DFT results

[r²SCAN] La6NiIn2 in Fm-3m, no. 225: D_calc = 6.46 g/cm³, formation energy ΔE_cp relative to the most competing phases = 63 meV atom⁻¹, E_coh = 4.03 eV per atom, DOS(E_F) = 1.01 per eV per atom
[derived from AMSET without the carriers' screening of phonons (r2SCAN's bands fitted to HSE06's, with spin-orbit coupling), and from the phonons' Boltzmann equation (r2SCAN)] Cu2MgIn2S5 in Cm, no. 8: maximum n-type thermoelectric figure of merit at 600 K (κ_L scaled from 300 K) = 0.12
[G0W0@r2SCAN (with r2SCAN's spin-orbit coupling added)] Mo2SiSe2S4 in Pc, no. 7: calculated spin-orbit-corrected G0W0 minimum direct gap = 2.00 eV, calculated direct QP gap minus fundamental QP gap (G_0W_0, SOC included) = 0.00 eV
[r²SCAN] CsLa2ZnTe4I in I4/mcm, no. 140: enthalpy of formation = -1.49 eV per atom